Simulation summary

RPBE on rescaled r2SCAN geometries run on Os (P63/mmc), isolated 1.08 nm thick (0001) slab, 5 atomic layers, with 7.7 Cl atoms/nm² adsorbed in an ordered layer on the top face (remark: this method missed its lab check on elements' work functions) finished: work function (mean of the top and bottom faces) = 5.05 eV